We ran LAK on r2SCAN geometries on an O atom (bonded to 2 In and 1 Ga; to 3 In and 1 Ga without the defect; 2.87 Å from the defect) at an O vacancy with one H 3.3 Å away (charge -1; as H on metal; the missing O was bonded to 1 In and 2 Ga; the metals nearest to the vacant site are In at 1.5 Å, Ga at 1.7 Å, Ga at 2.7 Å, Ga at 3.5 Å and In at 3.7 Å) in amorphous In-Ga-O with In:Ga = 1:1 (remark: such values missed their lab check; a learned potential made the glass; metals trap two of the electrons, and in HSE06 such forms are almost never as stable as charge +1) and found that its quadrupole coupling C_Q of ¹⁷O is 3.92 MHz.